{"compound": "TiPt2Al", "space_group": "P4/mmm", "system": "-3% biaxial strain in the (001) plane, other dimensions held", "method": "DFT-HSE06", "calculated E_gap [eV]": 0.00}
{"compound": "MgAgAlSe3", "space_group": "Cm", "system": "-3% uniaxial strain along [010]", "method": "MS0", "directionally averaged hole effective mass (harmonic mean) [m₀]": 0.919}